Calculated properties

SevenNet-l3i5 (machine-learned potential) run on MgSe4Sn2Zn in Pm, monoclinic, superlattice with 1/1 periodicity finished: formation energy from the elements = -0.59 eV atom⁻¹